First-principles data

r2SCAN meta-GGA run on ZrNb3O6 (R-3) finished: density of states effective mass for electrons = 9.1 m₀, electron effective density of states (Nc) at 300 K = 6.9e+20 cm^-3, energy separation to the next conduction band = 0.72 eV, hole eff. mass = 2.6 m₀, m*_DOS,h = 2.9 m₀, effective density of states at the valence band edge at 300 K = 1.2e+20 cm^-3
r²SCAN+rVV10 run on RbAg2PSe2S2 (C2) finished: density of states effective mass for electrons = 0.27 m₀, electron effective density of states (Nc) at 300 K = 3.5e+18 cm^-3, energy separation to the next conduction band = 1.47 eV, hole eff. mass = 0.47 m₀, m*_DOS,h = 0.50 m₀, effective density of states at the valence band edge at 300 K = 9e+18 cm^-3
r2SCAN meta-GGA run on CsRb3Tl2F6 (C2/m) finished: density of states effective mass for electrons = 1.1 m₀, electron effective density of states (Nc) at 300 K = 2.9e+19 cm^-3, energy separation to the next conduction band = 0.09 eV, hole eff. mass = 7.5 m₀, m*_DOS,h = 13 m₀, effective density of states at the valence band edge at 300 K = 1.1e+21 cm^-3
r²SCAN+U run on ZnCoSnO4 (Imma) finished: density of states effective mass for electrons = 0.27 m₀, electron effective density of states (Nc) at 300 K = 3.5e+18 cm^-3, ΔE to next CB (same spin) = 1.98 eV, hole eff. mass = 2.1 m₀, m*_DOS,h = 4.0 m₀, effective density of states at the valence band edge at 300 K = 2e+20 cm^-3
r²SCAN+U run on CsAgNiF5 (Imma) finished: density of states effective mass for electrons = 0.72 m₀, electron effective density of states (Nc) at 300 K = 1.5e+19 cm^-3, ΔE to next CB (same spin) = 0.29 eV, energy of the opposite-spin conduction band minimum above the CBM = 3.21 eV, hole eff. mass = 12 m₀, m*_DOS,h = 6.4 m₀
r²SCAN+rVV10 run on KNaSe5 (Cm) finished: density of states effective mass for electrons = 0.99 m₀, electron effective density of states (Nc) at 300 K = 2.5e+19 cm^-3, energy separation to the next conduction band = 0.42 eV, hole eff. mass = 0.43 m₀, m*_DOS,h = 0.51 m₀, effective density of states at the valence band edge at 300 K = 9.2e+18 cm^-3
r²SCAN+U+rVV10 run on Rb3NaMn2Cl8 (P-3m1) finished: density of states effective mass for electrons = 0.56 m₀, electron effective density of states (Nc) at 300 K = 1.1e+19 cm^-3, ΔE to next CB (same spin) = 0.33 eV, hole eff. mass = 4.1 m₀, m*_DOS,h = 7.4 m₀, effective density of states at the valence band edge at 300 K = 5.1e+20 cm^-3
r2SCAN meta-GGA run on K2NaSbF6 (P21/c) finished: density of states effective mass for electrons = 2.6 m₀, electron effective density of states (Nc) at 300 K = 1e+20 cm^-3, energy separation to the next conduction band = 0.00 eV, hole eff. mass = 7.9 m₀, m*_DOS,h = 19 m₀, effective density of states at the valence band edge at 300 K = 2.1e+21 cm^-3
r2SCAN meta-GGA run on SrCrPa2O8 (Cmmm) finished: density of states effective mass for electrons = 8.3 m₀, electron effective density of states (Nc) at 300 K = 6e+20 cm^-3, ΔE to next CB (same spin) = 1.31 eV, hole eff. mass = 8.9 m₀, m*_DOS,h = 10 m₀, effective density of states at the valence band edge at 300 K = 7.9e+20 cm^-3
r²SCAN+rVV10 run on Na2YAcS4 (P2/m) finished: density of states effective mass for electrons = 0.71 m₀, electron effective density of states (Nc) at 300 K = 1.5e+19 cm^-3, energy separation to the next conduction band = 0.16 eV, hole eff. mass = 1.7 m₀, m*_DOS,h = 5.2 m₀, effective density of states at the valence band edge at 300 K = 3e+20 cm^-3
r2SCAN meta-GGA run on 2H-NaTaS2 finished: density of states effective mass for electrons = 1.9 m₀, electron effective density of states (Nc) at 300 K = 6.5e+19 cm^-3, energy separation to the next conduction band = 0.71 eV, hole eff. mass = 0.62 m₀, m*_DOS,h = 0.64 m₀, effective density of states at the valence band edge at 300 K = 1.3e+19 cm^-3
r²SCAN+rVV10 run on C18H28N2Si2 (P-1) finished: density of states effective mass for electrons = 5.1 m₀, electron effective density of states (Nc) at 300 K = 2.9e+20 cm^-3, energy separation to the next conduction band = 0.25 eV, hole eff. mass = 4.0 m₀, m*_DOS,h = 6.5 m₀, effective density of states at the valence band edge at 300 K = 4.1e+20 cm^-3